First-principles data

Within DFT-r2SCAN, an additional nickel atom in the amorphous Si₄O₅N₂ matrix (q = +1, mean over supercells) (remark: a learned potential made the glass) is found to have a Q_Bader(Ni) at the initial minimum of the migration path of 0.68 e, a M_tot (initial state of migration) of 1 μB, a nearest-neighbour distance of Ni in the initial state of migration of 1.96 Å and a glass strain energy at the initial minimum of the migration path of 0.76 eV. A Ni atom (bonded to 6 C, and to Si and Co of the surface) of intact adsorbed NiCp2 on bare CoSi2(111), ending in a Si-Co-Si trilayer (coverage 0.91 per nm²) was studied in r²SCAN on r²SCAN+rVV10 geometries (remark: partly dissociated, with a bond stretched by over 18%), where its initial-state Bader charge of Ni (no core hole) equals 0.35 e, its Ni Bader charge (core-hole state, incl. hole charge) equals 0.48 e and its adsorbate Bader electron gain in the core-hole state (overstates charge transfer) equals 0.94. Interstitial Ni in Ti2CN (I41/amd) (an ordered alloy) was studied in DFT-r2SCAN, where its q_Bader(Ni) equals 0.20 e, its magnetic moment on the Ni atom equals 0 μB, its relaxation volume ΔV_rel equals 16.0 Å^3, its d_min(Ni-C) equals 1.92 Å, its d_min(Ni-N) equals 1.92 Å and its d_min(Ni-Ti) equals 2.16 Å. an additional nickel atom in the amorphous La₂Hf₂O₇ matrix (q = +1, mean over supercells) was studied in DFT-r2SCAN (remark: a learned potential made the glass), where its Bader charge of Ni at the migration saddle point equals 0.71 e, its net spin moment at the transition state of migration equals 1 μB, its nearest-neighbor distance of Ni at the transition state of migration equals 1.86 Å and its distortion energy of the amorphous matrix at the saddle point for migration equals 1.37 eV. Ni hopping between interstitial positions in Ta₄N₅ (I4/m) was studied in DFT-r2SCAN, where its net Bader charge of the Ni atom in the transition state equals 0.19 e, its μ(Ni) at the transition state equals 0 μB, its relaxation volume ΔV_rel at the transition state equals 15.4 Å^3 and its closest Ni-N contact in the saddle-point configuration equals 1.77 Å. Within DFT-r2SCAN, vacancy-mediated Ni diffusion in zirconium carbide (ZrC) (Fm3̄m) (on the Zr sublattice, in a pair with one Zr vacancy) is found to have a net Bader charge of the Ni atom in the transition state of 0.34 e, a μ(Ni) at the transition state of 0 μB, a relaxation volume ΔV_rel at the transition state of 1.0 Å^3 and a closest Ni-C contact in the saddle-point configuration of 1.90 Å. Vacancy-mediated Ni diffusion in gold (Au) (Fm3̄m) (on the Au sublattice, in a pair with one Au vacancy) was studied in DFT-r2SCAN, where its net Bader charge of the Ni atom in the transition state equals 0.54 e, its μ(Ni) at the transition state equals 1.09 μB, its relaxation volume ΔV_rel at the transition state equals -8.4 Å^3 and its closest Ni-Au contact in the saddle-point configuration equals 2.57 Å. an Ni atom dissolved interstitially in amorphous SiBCN with 8% H content (q = 0, mean over supercells) was studied in DFT-r2SCAN (remark: the glass is a bond-switching model), where its Bader charge of Ni at the migration saddle point equals 0.25 e, its net spin moment at the transition state of migration equals 0.0 μB, its nearest-neighbor distance of Ni at the transition state of migration equals 1.79 Å and its distortion energy of the amorphous matrix at the saddle point for migration equals -0.03 eV.